Calculated properties

r2SCAN meta-GGA run on AgLaO3 [Pbcm] finished: O 2p orbital occupancy per atom = 4.8, band center ε_2p − E_VBM of occupied O states = -1.83 eV
r2SCAN+U+rVV10 shifted to the HSE06 gap run on NiHgKCl6 [C2] finished: zero-frequency electronic refractive index = 2.73, electronic contribution to the dielectric constant = 7.46, RI at 589 nm = 1.96, optical anisotropy Δn in the long-wavelength limit = 1.299, birefringence at 589 nm = 0.612, direct absorption edge (α = 1 μm⁻¹) = 0.66 eV
r2SCAN meta-GGA run on Sn3Pt4Ca2Sb [P-4m2] finished: reflectance at 450 nm = 43 %, reflectance at 550 nm = 61 %, reflectance at 633 nm = 61 %, reflectance at 650 nm = 62 %
r2SCAN+rVV10 shifted to the HSE06 gap run on ordered In0.25Al0.75Te [P63mc] finished: computed absorption onset energy minus bandgap = 1.10 eV, direct absorption edge (α = 10 μm⁻¹) = 2.90 eV, α_dir(589 nm) = 0.39 per μm, theoretical maximum power conversion efficiency of a 0.5 μm thick solar cell from direct absorption = 8.8 %